a collision-limit estimate on r2SCAN-D4//PBE0-D3(BJ) run on gas-phase reaction Mo(C6H6)(CO)3 → Mo(CO)3 + C6H6 (remark: not checked against measurements) finished: log10 of an upper bound on the high-pressure rate constant in s⁻¹ at 200 °C = -8.2, log10 of an upper bound on the high-pressure rate constant in s⁻¹ at 300 °C = -3.5, log10 of an upper bound on the high-pressure rate constant in s⁻¹ at 400 °C = -0.2